According to r2SCAN, Ti8AlS9 in R3m (far pair) has a cell parameter a of 9.795 Å, a unit-cell edge length c of 19.36 Å and a minimum distance between the two aluminum atoms of 5.655 Å.
According to PBEsol, Zr5AlC2 in P-6m2 has an electronic density of states near the Fermi level (within about 0.4 eV) of 0.588 states/eV per atom.
According to PBEsol, a neutral Al vacancy defect (site 2 of 2) in Co2NiCuAl4 in Amm2 (32-atom host supercell, chemical potentials taken from the elemental phases) has an E_f of 2.84 eV.
At the optPBE-vdW level, a neutral N vacancy defect (4-fold site) in Zr5N5O2 in C2/m (periodic cell with 36 atoms) shows an electronic density of states near the Fermi level (within about 0.4 eV) of 0.172 states/eV per atom.
According to r2SCAN, substitutional Na on the Si site in beta-MoSi2 in P6_222 (site fraction 1/18) has a calculated E_LUMO − E_HOMO of 0.000 eV.
At the r2SCAN+D3(BJ) level, substitutional As on the P site in Zr5P2S4 in R-3m (site fraction 1/6) shows a cell parameter a of 3.622 Å, a unit-cell edge length c of 56.13 Å, an average of the 6 shortest interatomic distances from the doping site of 2.665 Å and a change in average atomic volume of 0.728 %.
According to LDA, the (100) surface plane of SrPdP in I4_1md (film 10.5 angstroms in thickness) (remark: doubtful: it includes the strain energy of another functional's geometry) has a surface energy σ of 1.31 J/m2.
At the PBEsol level, Mg5RhCu4 in P4/mmm shows an electronic density of states near the Fermi level (within about 0.4 eV) of 0.316 states/eV per atom.